DFT results

We ran DFT-HSE06 on N on O's site with added F near the interface of amorphous SiO2 on amorphous InGaZnO4 (3.0 Å into the amorphous InGaZnO4 from interface 1) (remark: one site in one model; includes a wider rearrangement of the stack; not checked against measurements) and found that its energy required to remove the F atom to a free neutral atom at fixed defect charge 0 is 3.27 eV.

When an O vacancy with added F near the interface of amorphous La2O3 on amorphous SiO2 (2.4 Å into the amorphous La2O3 from interface 1) is calculated with HISS (remark: one site in one model; a lower structure may be missing; not checked against measurements), the energy required to remove the F atom to a free atom, with the Fermi level at the VBM of amorphous La2O3 is 3.39 eV and the F binding energy with E_F at midgap of a-La2O3 (free-atom reference, positive = bound) is 6.07 eV.